Simulation summary

At the PBEsol + Boltzmann transport with a constant mean free path level, tetragonal Ba-Sn compound Ba5Sn3 (space group I4/mcm) (r2SCAN lattice parameters and atomic positions) (remark: the same calculation in r2SCAN missed its lab check; so anisotropic that a polycrystal's value can lie far from the mean) shows an effective carrier density derived from the magnitude of the averaged Hall coefficient at 295 K of 0.252 ×10²² cm⁻³ and a carrier Hall mobility normalised to a mean free path of 1 nm at 295 K of 2.34 cm2/V·s.

At the HSE06 + Boltzmann transport with a constant mean free path level, hexagonal MgNi6Ge6 (magnesium nickel germanide) (space group P6/mmm) (r2SCAN lattice parameters and atomic positions) (remark: the same calculation in r2SCAN missed its lab check; so anisotropic that a polycrystal's value can lie far from the mean) shows an effective carrier density derived from the magnitude of the averaged Hall coefficient at 295 K of 2.31 ×10²² cm⁻³ and a carrier Hall mobility normalised to a mean free path of 1 nm at 295 K of 2.05 cm2/V·s.

According to PBEsol + Boltzmann transport with a constant mean free path, orthorhombic Lu4Ni13C4 (lutetium nickel carbide) (space group Cmmm) (r²SCAN meta-GGA geometry, axes labelled b, a, c from longest to shortest) (remark: the same calculation in r2SCAN missed its lab check) has an effective carrier density derived from the magnitude of the averaged Hall coefficient at 295 K of 7.12 ×10²² cm⁻³ and a carrier Hall mobility normalised to a mean free path of 1 nm at 295 K of 0.357 cm2/V·s.

According to r²SCAN + Boltzmann transport with a constant mean free path, CaF2-type PtGa2 (r2SCAN lattice parameters and atomic positions) (remark: this method missed its lab check) has an effective carrier density derived from the magnitude of the averaged Hall coefficient at 295 K of 11.8 ×10²² cm⁻³ and a carrier Hall mobility normalised to a mean free path of 1 nm at 295 K of 0.648 cm2/V·s.

At the HSE06 + Boltzmann transport with a constant mean free path level, orthorhombic LuRuGe (lutetium ruthenium germanide) (space group Pnma) (at the r2SCAN equilibrium geometry, lattice constants ordered b < a < c) (remark: the same calculation in r2SCAN missed its lab check; so anisotropic that a polycrystal's value can lie far from the mean) shows an effective carrier density derived from the magnitude of the averaged Hall coefficient at 295 K of 1.08 ×10²² cm⁻³ and a carrier Hall mobility normalised to a mean free path of 1 nm at 295 K of 3.80 cm2/V·s.

According to LAK + Boltzmann transport with a constant mean free path, orthorhombic TaNi2TeSe (space group Pnma) (at the r2SCAN equilibrium geometry, lattice constants ordered b < a < c) (remark: the same calculation in r2SCAN missed its lab check; without dispersion, so weakly bound layers or chains may lie too far apart; so anisotropic that a polycrystal's value can lie far from the mean; numerically unsure, as it hardly conducts in one direction) has an effective carrier density derived from the magnitude of the averaged Hall coefficient at 295 K of 1.68 ×10²² cm⁻³.

At the LAK + Boltzmann transport with a constant mean free path level, YMgPd (space group P-62m) (r2SCAN structure) (remark: the same calculation in r2SCAN missed its lab check; the mean Hall coefficient's sign depends on the scattering that is assumed; so anisotropic that a polycrystal's value can lie far from the mean) shows an effective carrier density derived from the magnitude of the averaged Hall coefficient at 295 K of 6.27 ×10²² cm⁻³ and a carrier Hall mobility normalised to a mean free path of 1 nm at 295 K of 0.587 cm2/V·s.

According to PBEsol + Boltzmann transport with a constant mean free path, cubic potassium (space group Fm-3m) (r2SCAN lattice parameters and atomic positions) (remark: the same calculation in r2SCAN missed its lab check) has an effective carrier density derived from the magnitude of the averaged Hall coefficient at 295 K of 1.30 ×10²² cm⁻³ and a carrier Hall mobility normalised to a mean free path of 1 nm at 295 K of 2.09 cm2/V·s.